Nd3SbTe2 in Immm, anion: Te / r²SCAN+rVV10 / hydrolysis energy (forming H2Te): 0.00 eV per H₂O